{"formula": "Cs2BaSrTe2F2", "sg": "P4mm", "xc": "DFT-LDA", "remark": "doubtful: the cell and its end members may not have kept one structure", "mixing energy relative to CsBaTeF and CsSrTeF in the P4/nmm structure [meV/atom]": 5.070}